{"compound": "solute In atom at the (111) pure twist boundary (Σ7 CSL) in fcc Cu", "system": "one solute atom per 1.16 nm²", "method": "RPBE", "remark": "the same calculation in r2SCAN missed its lab check", "E_seg,min (from a bulk Cu substitutional site, negative if bound) [eV]": -0.22}
{"compound": "vanadium at the coincidence-lattice interface of copper (111) with the nitrogen-terminated (0001) face of WC-type TaN", "system": "substituting on the most compressed Cu site, one solute atom per 0.66 nm², matched at 4:3 surface cells, rotated by 30°, TaN strained by -0.6% and -0.6%", "method": "r2SCAN meta-GGA", "remark": "not checked against measurements; an idealized interface, with no sites tried inside the TaN; the two sides sheared, so it depends on the coverage", "segregation energy ΔE_seg from a bulk Cu substitutional site (negative if bound) [eV]": -0.43}
{"compound": "interfacial Se in the Cu(111)/N-TiN(111) coincidence interface (N-terminated TiN)", "system": "one solute atom per 0.66 nm², matched at 4:3 surface cells, rotated by 30°, TiN strained by -2.4% and -2.4%", "method": "r2SCAN meta-GGA", "remark": "not checked against measurements; an idealized interface, with no sites tried inside the TiN", "E_seg,min (from a bulk Cu substitutional site, negative if bound) [eV]": 0.18}